DFT results

With TASK, we obtain for near-interfacial O_i defect in an a-HfO2/a-In3GaZn2O8 stack (1.0 Å into the amorphous HfO2 from interface 1, bonded to 1 In + 2 O at charge +2, bonded to 1 Hf + 1 In + 1 Zn at charge -2) (remark: one site in one model; one charge is only metastable; the same calculation in HSE06 missed its lab check) a +2/+1 trap level above the valence band edge of amorphous In3GaZn2O8 of -1.47 eV.